DFT results

r²SCAN+rVV10 predicts that cubic VN(100) on a cubic Na2Se(111) substrate has a minimum atom–atom distance between film and substrate of 2.56 Å and an interface dipole of 0.89 eV.
r²SCAN+rVV10 gives C2/m TaAs2(20-1) on P63/mmc CuAlO2(10-10) a minimum atom–atom distance between film and substrate of 2.05 Å and an interface dipole of 1.08 eV.
r²SCAN+rVV10 gives I41/amd MoB(001) on I4/mmm Ca4As2O(001) a minimum atom–atom distance between film and substrate of 2.85 Å and an interface dipole of 1.65 eV.
r²SCAN+rVV10 gives R-3m Y2C(10-14) on R-3c ScBO3(10-14) a minimum atom–atom distance between film and substrate of 2.23 Å and an interface dipole of -0.37 eV.